First-principles data

Calculations on an In atom (bonded to 5 O; to 6 O without the defect; 2.42 Å from the defect) at an O vacancy (charge +2; the missing O was bonded to 2 In and 1 Zn; nearest metals In at 2.2 Å, Zn at 2.3 Å, In at 2.4 Å, Ga at 3.2 Å and In at 3.5 Å) in InGaZnO4 (amorphous, low density, 4.75 g/cm³) with r2SCAN (remark: such values missed their lab check, which had only other elements; a learned potential made the glass; includes a lasting rearrangement of the glass; the sign means little, as η is near 1) yield a C_Q (e²qQ/h) of ¹¹⁵In of -157 MHz and an asymmetry η_Q of the quadrupole coupling tensor of 0.91.